DFT results

RbScPBr in R3m; MACE-MPA-0 (machine-learned potential); C44 16.38 GPa; polycrystalline Poisson's ratio ν (Hill average) 0.309; longitudinal wave velocity of the polycrystalline aggregate 4.100 km/s; transverse acoustic velocity vT in polycrystalline form 2.155 km/s; Debye temperature (elastic) 235.1 K
VSnSe4 in P2/m, -4.5% uniaxial strain along [010], other dimensions held; LDA; density of states N(E) averaged over approximately EF ± 0.4 eV 0.537 states/eV per atom; maximum local spin moment 0.775 μB